Calculated properties

At the r²SCAN+rVV10 level, the reaction C2F3O2* + H2 → CF3COOH + H* at a full inhibitor layer of CF3COOH (bound by CF3COOH + OH* → C2O2F3* + H2O; 3.4 per nm²) on amorphous SiO2 with 4.1 OH per nm² (1.45 nm² cell) (remark: one patch of a glass that a learned potential made; the slab has a lower form) shows a length of the new H-Si bond in the product of 1.46 Å.